Computed values

compound  symmetry  functional  remark  B/G  compressional wave velocity [km/s]  shear sound velocity [km/s]  v_m [km/s]  θ_Debye [K]  amorphous limit of the lattice thermal conductivity [W/mK]
PdAu2Zn6  C2/m  r2SCAN  metallic, and in good metals electrons carry most of the heat  3.46  3.98  1.82  2.05  249  0.71
La3Ni3Cu  Cmcm  r2SCAN  metallic, and in good metals electrons carry most of the heat  6.11  3.43  1.26  1.43  155  0.44